{"formula": "MgCd2Sn2O5", "sg": "Cm", "xc": "PBEsol", "volumetric mass density [g/cm³]": 6.084, "mean nearest-neighbour distance [Å]": 2.058, "cell parameter along the b axis [Å]": 3.411, "unit-cell parameter c [Å]": 9.165, "angle between the a and c axes of the conventional cell [deg]": 126.5, "mean bond length between the Sn site and its 4 nearest neighbours [Å]": 2.322}
{"formula": "orthorhombic O", "sg": "Cmme", "observed": "O2 (solid): density 1.512 g/cm³ (30 K)", "xc": "rVV10", "volumetric mass density [g/cm³]": 2.224, "lattice parameter a [Å]": 3.086, "minimum distance from O to any other atom [Å]": 1.226}
{"formula": "Cu8Co", "sg": "I4/mmm", "xc": "r2SCAN", "volumetric mass density [g/cm³]": 9.083, "mean nearest-neighbour distance [Å]": 2.470, "lattice parameter a [Å]": 8.886, "unit-cell parameter c [Å]": 2.627, "mean bond length between the Cu site and its 8 nearest neighbours [Å]": 2.473}
{"formula": "trigonal Sb3Ga3P2As4", "sg": "P3m1", "xc": "PBEsol", "volumetric mass density [g/cm³]": 4.890, "mean nearest-neighbour distance [Å]": 2.507, "lattice parameter a [Å]": 3.929, "unit-cell parameter c [Å]": 23.78, "mean bond length between the Sb site and its 4 nearest neighbours [Å]": 2.800}
{"formula": "TaTiNi2", "sg": "P4/mmm", "xc": "r2SCAN", "volumetric mass density [g/cm³]": 10.39, "mean nearest-neighbour distance [Å]": 2.627, "lattice parameter a [Å]": 4.449, "unit-cell parameter c [Å]": 2.797, "mean bond length between the Ni site and its 8 nearest neighbours [Å]": 2.627}
{"formula": "B2 RhAl", "case": "(110) in-plane biaxial strain of -1%", "observed": "unstrained RhAl (Pm-3m): density 8.1 g/cm³ (X-ray)", "xc": "r2SCAN", "volumetric mass density [g/cm³]": 8.275, "mean nearest-neighbour distance [Å]": 2.553, "distance from aluminum to the closest atom in its first coordination shell [Å]": 2.553, "longest Al bond length in the first coordination shell [Å]": 2.583, "(110) out-of-plane strain [%]": 0.733}
{"formula": "rhombohedral Na4SrAs2", "sg": "R-3m", "xc": "r2SCAN", "volumetric mass density [g/cm³]": 3.078, "mean nearest-neighbour distance [Å]": 2.981, "lattice parameter a [Å]": 4.946, "unit-cell parameter c [Å]": 25.17, "mean distance between the Na site and its first-shell neighbors [Å]": 3.149}
{"formula": "orthorhombic V3In", "sg": "Cmcm", "xc": "r2SCAN", "volumetric mass density [g/cm³]": 7.291, "mean nearest-neighbour distance [Å]": 2.567, "lattice parameter a [Å]": 6.208, "cell parameter along the b axis [Å]": 9.073, "unit-cell parameter c [Å]": 4.329, "mean bond length between the In site and its 14 nearest neighbours [Å]": 2.933}
{"formula": "monoclinic Hg3SeTe2", "sg": "Cm", "case": "Cm-type ordering", "xc": "r2SCAN", "volumetric mass density [g/cm³]": 7.720, "mean nearest-neighbour distance [Å]": 2.748, "lattice parameter a [Å]": 7.896, "cell parameter along the b axis [Å]": 13.69, "unit-cell parameter c [Å]": 7.899, "angle between the a and c axes of the conventional cell [deg]": 109.4}
{"formula": "tetragonal TiSnO4", "sg": "I-4m2", "xc": "HSE06", "volumetric mass density [g/cm³]": 5.089, "mean nearest-neighbour distance [Å]": 1.979, "lattice parameter a [Å]": 3.840, "unit-cell parameter c [Å]": 10.21, "mean bond length between the Sn site and its 6 nearest neighbours [Å]": 2.040}
{"formula": "orthorhombic MnFePt2Ni4", "sg": "Pmm2", "xc": "r2SCAN", "volumetric mass density [g/cm³]": 12.29, "mean nearest-neighbour distance [Å]": 2.548, "lattice parameter a [Å]": 3.644, "cell parameter along the b axis [Å]": 3.706, "unit-cell parameter c [Å]": 7.364, "mean bond length between the Pt site and its 12 nearest neighbours [Å]": 2.628}
{"formula": "hexagonal Pd4Co5Ni", "sg": "P-6m2", "xc": "PBEsol", "volumetric mass density [g/cm³]": 10.53, "mean nearest-neighbour distance [Å]": 2.489, "lattice parameter a [Å]": 2.613, "unit-cell parameter c [Å]": 20.77, "mean bond length between the Pd site and its 12 nearest neighbours [Å]": 2.660}
{"formula": "monoclinic W3Se4Te2", "sg": "Cm", "case": "pressurized to 4.5 GPa", "xc": "rev-vdW-DF2", "volumetric mass density [g/cm³]": 10.07, "mean nearest-neighbour distance [Å]": 2.556, "mean bond length between the W site and its 6 nearest neighbours [Å]": 2.636}
{"formula": "GaCuSO", "sg": "R3m", "xc": "PBEsol", "volumetric mass density [g/cm³]": 5.091, "mean nearest-neighbour distance [Å]": 1.976, "lattice parameter a [Å]": 3.307, "unit-cell parameter c [Å]": 18.73, "mean bond length between the Ga site and its 3 nearest neighbours [Å]": 2.136}
{"formula": "monoclinic TiNbPd4", "sg": "C2/m", "xc": "PBEsol", "volumetric mass density [g/cm³]": 10.44, "mean nearest-neighbour distance [Å]": 2.737, "lattice parameter a [Å]": 4.732, "cell parameter along the b axis [Å]": 8.386, "unit-cell parameter c [Å]": 4.730, "angle between the a and c axes of the conventional cell [deg]": 106.3}
{"formula": "cubic Mo3Sb", "sg": "Pm-3n", "case": "(001) in-plane biaxial strain of +3%", "xc": "r2SCAN", "volumetric mass density [g/cm³]": 9.892, "mean nearest-neighbour distance [Å]": 2.630, "distance from antimony to the closest atom in its first coordination shell [Å]": 2.827, "longest Sb bond length in the first coordination shell [Å]": 2.928, "(001) out-of-plane strain [%]": -1.972}
{"formula": "Cr3GaN", "sg": "Cmcm", "xc": "PBEsol", "remark": "doubtful", "volumetric mass density [g/cm³]": 7.353, "mean nearest-neighbour distance [Å]": 2.035, "lattice parameter a [Å]": 2.804, "cell parameter along the b axis [Å]": 10.01, "unit-cell parameter c [Å]": 7.718, "mean bond length between the Cr site and its 2 nearest neighbours [Å]": 1.918}
{"formula": "tetragonal Ag7Au2", "sg": "I4/mmm", "xc": "r2SCAN", "volumetric mass density [g/cm³]": 12.22, "mean nearest-neighbour distance [Å]": 2.883, "lattice parameter a [Å]": 2.883, "unit-cell parameter c [Å]": 37.57, "mean bond length between the Au site and its 12 nearest neighbours [Å]": 2.911}
{"formula": "trigonal Fe2S3", "sg": "P-31c", "observed": "Fe2S3 (phase not stated): density 4.3 g/cm³ (given as specific gravity)", "xc": "PBEsol", "volumetric mass density [g/cm³]": 5.059, "mean nearest-neighbour distance [Å]": 2.178, "lattice parameter a [Å]": 5.672, "unit-cell parameter c [Å]": 9.797, "minimum distance from Fe to any other atom [Å]": 2.163}
{"formula": "orthorhombic CaCoRh4P2", "sg": "Immm", "xc": "PBEsol", "volumetric mass density [g/cm³]": 8.262, "mean nearest-neighbour distance [Å]": 2.333, "lattice parameter a [Å]": 3.748, "cell parameter along the b axis [Å]": 6.701, "unit-cell parameter c [Å]": 9.164, "mean bond length between the Ca site and its 24 nearest neighbours [Å]": 3.372}
{"formula": "TiCoSn", "sg": "P-62m", "xc": "r2SCAN", "volumetric mass density [g/cm³]": 7.948, "mean nearest-neighbour distance [Å]": 2.623, "lattice parameter a [Å]": 7.126, "unit-cell parameter c [Å]": 3.214, "mean bond length between the Ti site and its 11 nearest neighbours [Å]": 2.836}
{"formula": "rhombohedral Sn5C2Ge3", "sg": "R3m", "xc": "r2SCAN", "volumetric mass density [g/cm³]": 5.907, "mean nearest-neighbour distance [Å]": 2.385, "lattice parameter a [Å]": 4.026, "unit-cell parameter c [Å]": 50.19, "mean distance between the Sn site and its first-shell neighbors [Å]": 2.457}
{"formula": "tetragonal Hf2RhPd3", "sg": "P4mm", "xc": "r2SCAN", "volumetric mass density [g/cm³]": 12.97, "mean nearest-neighbour distance [Å]": 2.751, "lattice parameter a [Å]": 3.352, "unit-cell parameter c [Å]": 8.878, "mean bond length between the Pd site and its 10 nearest neighbours [Å]": 2.838}
{"formula": "CsPdAu3C6N6", "sg": "P312", "xc": "r2SCAN", "volumetric mass density [g/cm³]": 4.565, "mean nearest-neighbour distance [Å]": 1.490, "lattice parameter a [Å]": 7.411, "unit-cell parameter c [Å]": 7.543, "mean bond length between the Cs site and its 6 nearest neighbours [Å]": 3.226}